Q: What does r²SCAN with HSE06 band edges give for v_O in aragonite-type BaCO3 (Wyckoff position 8d at (0.08, 0.04, 0.82), chemical potential limit that minimizes the defect formation energy)?
A: The formation energy with the Fermi level at midgap is 1.48 eV.

Task: estimate the r²SCAN+rVV10 with HSE06 band edges result for F_O in orthorhombic Bi1 I1 O4 (space group Pca2_1) (lattice site 4a (0.24 0.0 0.74), host decomposition products as atomic reservoirs).
Answer: formation energy with the Fermi level at midgap 0.72 eV

Q: What does r²SCAN with HSE06 band edges give for C_O in orthorhombic O7 P2 Zr1 (space group Pnnm) (Wyckoff position 2c at (0, 0.5, 0), growth conditions giving the defect its lowest formation energy) (remark: further charges may be stable; The perfect crystal gains by a distortion that a defect or a carrier set off in another calculation, so it is probably unstable at 0 K, and these numbers are for the undistorted form)?
A: The formation energy with the Fermi level at midgap is 3.39 eV.

Q: What does r²SCAN with HSE06 band edges give for N_O in hexagonal Ba3 O9 Te2 (space group P6_3/mmc) (Wyckoff position 6h (0.86, 0.71, 0.25), at the chemical potential limit most favourable to the defect)?
A: The formation energy with the Fermi level at midgap is 4.27 eV.

Task: estimate the r²SCAN with HSE06 band edges result for H_i in cubic Cd1 Se8 Zn7 (space group F-43m) (at the chemical potential limit most favorable to the defect).
Answer: formation energy with the Fermi level at midgap 1.92 eV

Q: What does r²SCAN with HSE06 band edges give for Co_Ga in chalcopyrite AgGaSe2 (at the chemical potential limit most favorable to the defect)?
A: The formation energy with the Fermi level at midgap is 0.30 eV.

Task: estimate the r²SCAN with HSE06 band edges result for Mg_Ru in hexagonal H7 Li1 Mg2 Ru1 (space group P6_3/mmc) (chemical potentials set by the host's decomposition products).
Answer: formation energy with the Fermi level at midgap 1.96 eV

Task: estimate the r²SCAN+rVV10 with HSE06 band edges result for S_Br in tetragonal Br6 K2 Se1 (space group P4/mnc) (4e site (0, 0, 0.24), in equilibrium with the decomposition products of the host).
Answer: formation energy with the Fermi level at midgap 1.03 eV